We ran DFT-LDA on Ga₂Ca [P6/mmm] (P6/mmm before relaxation) (remark: doubtful: it includes the strain energy of another functional's geometry) and found that its energy relative to the R-3m phase is -171.4 meV/atom.
We ran PBE+D3(BJ) on indium monophosphide (InP) and found that its modulus of rigidity (Hill average) is 31.78 GPa, its Hill Young's modulus EH is 82.15 GPa, its elastic tensor component C11 is 92.95 GPa, its elastic tensor component C12 is 52.45 GPa and its elastic tensor component C44 is 42.99 GPa. As measured, it has a shear modulus of 33 GPa, a Young's modulus of 89 GPa, a C11 of 102.2 GPa (zinc blende, 300 K), a C12 of 57.6 GPa (cubic ZnS structure) and a C44 of 45.6 GPa (298 K).